crystal, space group, system, theory, result
KU2S6, Immm, -, GGA-PBEsol, density 5.874 g/cm³; mean distance to the nearest neighbour 2.660 Å; lattice constant a 3.800 Å; lattice constant b 5.113 Å; lattice constant c 20.59 Å; mean distance from the S site to its 4 nearest neighbours 2.665 Å
monoclinic NbPt2S3Se3, "Cm, no. 8", -, rev-vdW-DF2, density 7.539 g/cm³; mean distance to the nearest neighbour 2.443 Å; lattice constant a 12.41 Å; lattice constant b 3.569 Å; lattice constant c 8.417 Å; β of the conventional cell 105.3 °
rhombohedral FeLa2Te, "R-3m, no. 166", -, r2SCAN meta-GGA, density 6.050 g/cm³; mean distance to the nearest neighbour 3.130 Å; lattice constant a 4.259 Å; lattice constant c 24.18 Å; mean distance from the Fe site to its 6 nearest neighbours 3.080 Å
cubic Mo2O4Zn, "Fd-3m, no. 227", uniaxial strain ε = +0.75% along [110], r2SCAN meta-GGA, density 6.856 g/cm³; mean distance to the nearest neighbour 1.949 Å; shortest distance from O to its first shell of neighbours 1.881 Å; longest distance from O to its first shell of neighbours 2.116 Å; mean transverse strain -0.330 %
tetragonal Cr3Mo5, "P4/mmm, no. 123", -, r2SCAN meta-GGA, density 9.346 g/cm³; mean distance to the nearest neighbour 2.617 Å; lattice constant a 3.046 Å; lattice constant c 12.18 Å; mean distance from the Mo site to its first shell of neighbours 2.798 Å
orthorhombic AgAl6CoRu2, "Amm2, no. 38", -, r2SCAN meta-GGA, density 6.414 g/cm³; mean distance to the nearest neighbour 2.542 Å; lattice constant a 4.391 Å; lattice constant b 4.394 Å; lattice constant c 14.24 Å; mean distance from the Co site to its 14 nearest neighbours 2.801 Å
TaSn2PtS8, P3m1, -, r2SCAN+rVV10, density 5.690 g/cm³; mean distance to the nearest neighbour 2.497 Å; lattice constant a 3.560 Å; lattice constant c 23.13 Å; mean distance from the S site to its 3 nearest neighbours 2.497 Å
monoclinic MoPt2Se6, "C2/m, no. 12", -, r2SCAN+rVV10, density 7.793 g/cm³; mean distance to the nearest neighbour 2.521 Å; lattice constant a 11.91 Å; lattice constant b 3.625 Å; lattice constant c 10.42 Å; β of the conventional cell 114.6 °
tetragonal ordered Ba0.5Ca0.5O, "P4/nmm, no. 129", -, r2SCAN meta-GGA, density 4.651 g/cm³; mean distance to the nearest neighbour 2.310 Å; lattice constant a 4.259 Å; lattice constant c 8.243 Å; mean distance from the Ca site to its 5 nearest neighbours 2.263 Å
tetragonal BHgMg2N3, "I4/mmm, no. 139", -, GGA-PBEsol, density 5.953 g/cm³; mean distance to the nearest neighbour 1.824 Å; lattice constant a 4.526 Å; lattice constant c 16.45 Å; mean distance from the Hg site to its first shell of neighbours 2.168 Å
CsCdAs3O6, R3, -, GGA-PBEsol, density 4.296 g/cm³; mean distance to the nearest neighbour 1.907 Å; lattice constant a 9.737 Å; lattice constant c 7.995 Å; mean distance from the As site to its 2 nearest neighbours 1.765 Å
hexagonal Ir3Re, "P63/mmc, no. 194", -, r2SCAN meta-GGA, density 22.12 g/cm³; mean distance to the nearest neighbour 2.699 Å; lattice constant a 5.495 Å; lattice constant c 4.379 Å; mean distance from the Re site to its 12 nearest neighbours 2.724 Å
monoclinic HfK2Li2Te4, "C2/m, no. 12", -, HSE06 hybrid DFT, density 4.780 g/cm³; mean distance to the nearest neighbour 2.906 Å; lattice constant a 16.12 Å; lattice constant b 4.325 Å; lattice constant c 8.309 Å; β of the conventional cell 110.5 °
tetragonal Hg2MgTe4Zn, "I-4, no. 82", -, GGA-PBEsol, density 6.398 g/cm³; mean distance to the nearest neighbour 2.701 Å; lattice constant a 6.369 Å; lattice constant c 12.81 Å; mean distance from the Mg site to its 4 nearest neighbours 2.782 Å
trigonal Cd5MgS3Te3, "P3m1, no. 156", -, r2SCAN meta-GGA, density 4.939 g/cm³; mean distance to the nearest neighbour 2.603 Å; lattice constant a 4.387 Å; lattice constant c 21.49 Å; mean distance from the Cd site to its 4 nearest neighbours 2.697 Å
tetragonal Au4In, "I4/m, no. 87", -, r2SCAN meta-GGA, density 16.47 g/cm³; mean distance to the nearest neighbour 2.919 Å; lattice constant a 6.632 Å; lattice constant c 4.138 Å; mean distance from the In site to its 12 nearest neighbours 2.953 Å
triclinic InSbSe4, "P-1, no. 2", -, rVV10, density 5.563 g/cm³; mean distance to the nearest neighbour 2.639 Å; lattice constant a 8.434 Å; lattice constant b 9.431 Å; lattice constant c 9.846 Å
cubic K2O6TaZr, "Fm-3m, no. 225", (001) in-plane biaxial strain of +2.25%, r2SCAN meta-GGA, density 5.235 g/cm³; mean distance to the nearest neighbour 2.192 Å; shortest distance from O to its first shell of neighbours 1.976 Å; longest distance from O to its first shell of neighbours 2.156 Å; strain normal to the (001) plane -0.808 %
monoclinic MoNb, "C2/m, no. 12", -, r2SCAN meta-GGA, density 9.379 g/cm³; mean distance to the nearest neighbour 2.758 Å; lattice constant a 9.695 Å; lattice constant b 4.542 Å; lattice constant c 5.529 Å; β of the conventional cell 124.5 °
tetragonal P2ScZr, "P4/mmm, no. 123", -, r2SCAN meta-GGA, density 4.421 g/cm³; mean distance to the nearest neighbour 2.646 Å
monoclinic Mo2Se6V, "C2/m, no. 12", -, rev-vdW-DF2, density 6.375 g/cm³; mean distance to the nearest neighbour 2.495 Å; lattice constant a 16.26 Å; lattice constant b 3.293 Å; lattice constant c 7.525 Å; β of the conventional cell 112.1 °
Ni4Rh, I4/m, -, r2SCAN meta-GGA, density 9.900 g/cm³; mean distance to the nearest neighbour 2.484 Å; lattice constant a 5.645 Å; lattice constant c 3.554 Å; mean distance from the Ni site to its 12 nearest neighbours 2.519 Å
trigonal Al6CuNiPt2, "P3m1, no. 156", -, r2SCAN meta-GGA, density 7.439 g/cm³; mean distance to the nearest neighbour 2.460 Å; lattice constant a 4.141 Å; lattice constant c 10.14 Å; mean distance from the Cu site to its 11 nearest neighbours 2.611 Å
monoclinic GaGeTe3, "P21/m, no. 11", -, GGA-PBEsol, density 6.176 g/cm³; mean distance to the nearest neighbour 2.694 Å; lattice constant a 5.660 Å; lattice constant b 4.030 Å; lattice constant c 12.39 Å; β of the conventional cell 92.17 °
rhombohedral Co4Ga2MnV, "R3m, no. 160", "R3m ordering, 75% unlike pairs", GGA-PBEsol, density 8.774 g/cm³; mean distance to the nearest neighbour 2.425 Å; lattice constant a 4.002 Å; lattice constant c 39.38 Å
TaCoNiGa, P-42m, -, GGA-PBEsol, density 11.98 g/cm³; mean distance to the nearest neighbour 2.545 Å; lattice constant a 5.781 Å; lattice constant c 6.112 Å
monoclinic NbRb3Se3Te, "Cc, no. 9", -, HSE06 hybrid DFT, density 3.804 g/cm³; mean distance to the nearest neighbour 2.826 Å; lattice constant a 11.87 Å; lattice constant b 12.26 Å; lattice constant c 8.631 Å; β of the conventional cell 97.17 °
cubic Ag4CuIn, "F-43m, no. 216", -, GGA-PBEsol, density 9.295 g/cm³; mean distance to the nearest neighbour 2.831 Å; lattice constant a 7.582 Å; mean distance from the Ag site to its 6 nearest neighbours 2.680 Å
rhombohedral Al2BaO6Pb, "R-3, no. 148", -, HSE06 hybrid DFT, density 5.577 g/cm³; mean distance to the nearest neighbour 2.005 Å; lattice constant a 5.186 Å; lattice constant c 18.96 Å; mean distance from the Al site to its 3 nearest neighbours 1.901 Å
rhombohedral Bi4Se3, "R-3m, no. 166", -, r2SCAN+D3(BJ), density 8.255 g/cm³; mean distance to the nearest neighbour 2.941 Å; lattice constant a 4.261 Å; lattice constant c 82.36 Å; mean distance from the Bi site to its first shell of neighbours 2.989 Å
triclinic C16Cl8N2, "P-1, no. 2", -, r2SCAN+D3(BJ), density 2.031 g/cm³; mean distance to the nearest neighbour 1.455 Å; lattice constant a 3.749 Å; lattice constant b 10.03 Å; lattice constant c 11.50 Å; mean distance from the Cl site to its first shell of neighbours 1.705 Å
tetragonal F5OZr2, "I4/mmm, no. 139", -, r2SCAN meta-GGA, density 3.386 g/cm³; mean distance to the nearest neighbour 2.046 Å; lattice constant a 5.925 Å; lattice constant c 8.197 Å; mean distance from the Zr site to its 6 nearest neighbours 2.082 Å